DFT results

Q: What does ωB97M-V//ωB97X-D3(BJ) give for the gas-phase dissociation AlHFCl → AlHCl + F (remark: not checked against measurements)?
A: The BDE at 0 K is 6.75 eV.